DFT results

SnGe (space group P$\bar{3}$m1, no. 164), phosphorus substituting for germanium (PGe) (next to 1 Ge and 3 Sn), 25% P / LDA / density of states within about 0.4 eV of the Fermi energy: 0.220 states/eV per atom
LaCuGa$_3$ (space group I4mm, no. 107), neutral lanthanum monovacancy (VLa), 25-atom cell / LDA / density of states within about 0.4 eV of the Fermi energy: 0.395 states/eV per atom